Simulation summary

formula & system & method & remark & energy relative to the bulk monoclinic (P21/c) phase and free H2O at 0 K [meV per cation] \\
\hline
free-standing (111) slab of monoclinic (P21/c) ZrO2 with 2 cation layers & H2O coverage of 4 per 49 Å² on each side & r2SCAN on r2SCAN+rVV10 geometries & not checked against measurements & -150.9 \\
free-standing (011) slab of monoclinic (P21/c) Hf0.5Zr0.5O2 with 8 cation layers & alternating Hf/Zr layers, coverage of 2 H2O per 38 Å² surface cell on each side & r2SCAN on r2SCAN+rVV10 geometries & not checked against measurements & 43.9 \\
free-standing (011) slab of monoclinic (P21/c) HfO2 with 8 cation layers & H2O coverage of 5 per 37 Å² on each side & r2SCAN on r2SCAN+rVV10 geometries & not checked against measurements & -230.8 \\